DFT results

Crystal & Case & Theory & avg. bond length (stretching bonds) [angstrom] \\
\hline
hydroxylated α-cristobalite SiO2(101) (single silanols, 4.9 OH/nm²) & band of the antisymmetric Si-O stretch of O bonded to two Si (one mode per cell) at the reacting site before the step O-SiMe3* + Al2Me6 → O-Al2Me5* + SiMe4 (earlier: SiMe3(NMe2) binds at O-H and loses NMe2 as HNMe2), 1.6 nm² cell & DFT (PBEsol) & 1.637 \\